{"formula": "Mg2Hg3SeSTe3", "sg": "C2221", "xc": "PBEsol+U", "remark": "doubtful: the gap is so narrow that the bands may be inverted", "directional harmonic mean hole mass ⟨1/m_h*⟩⁻¹ [m0]": 0.170}
{"formula": "SrTiP2O8", "sg": "P-3m1", "xc": "HSE06", "remark": "doubtful", "directional harmonic mean hole mass ⟨1/m_h*⟩⁻¹ [m0]": 1.855}